Formula & Symmetry & Functional & Result \\
\hline
Sc$_2$SBr$_2$ & #166 & r2SCAN+rVV10 & interlayer slip barrier per unit area 0.99 meV/Å²; sliding barrier ΔE$_{slide}$ (larger value if there are two inequivalent gaps) 0.99 meV/Å² \\
GaTiTaO6 & P42nm & r²SCAN & self-trapped electron level depth 1.12 eV; self-trapping energy E$_{ST}$ for electrons 0.29 eV; energy level below the CBM of an electron self-trapped on Ti 1.12 eV \\